Computed values

[r²SCAN+rVV10] BaCd₃Br₈ (R-3m, No. 166): in-plane (ab) hole effective mass = 2.8 m₀, m_h* (∥ c) = 1.1 m₀
[DFT (r2SCAN)] PbDyCuSe3 (Pnma): hole mass along the b-axis = 0.46 m₀, hole effective mass along [100] = 1.6 m₀, m_h* (∥ c) = 2.0 m₀